* MgO, complex of the hydrogen interstitial and boron replacing magnesium, charge state +1, total spin 1/2, point group approx. Cs: PBEsol on HSE06 geometries (remark: this charge is never the stable one) net spin on all the B atoms 0.31 electrons, net spin on all the H atoms 0.26 electrons, net spin on all the Mg atoms 0.05 electrons, net spin on all the O atoms 0.38 electrons